W2CrSe2S4 in R3m, no. 160
functional: r2SCAN+rVV10
remark: may be too low, without LO-TO splitting
maximum phonon frequency: 436 cm-1

BaTiGe2O7 in C2, electrons
functional: r2SCAN with spin–orbit coupling
remark: The electrons are so heavy that they may hop rather than move in bands, which the calculation assumes
thermoelectric power at 300 K and a carrier density of 1e+18 cm⁻³: -776 μV/K
thermoelectric power at 300 K and a carrier density of 1e+19 cm⁻³: -578 μV/K
thermoelectric power at 300 K and a carrier density of 1e+20 cm⁻³: -379 μV/K
thermoelectric power at 300 K and a carrier density of 1e+21 cm⁻³: -180 μV/K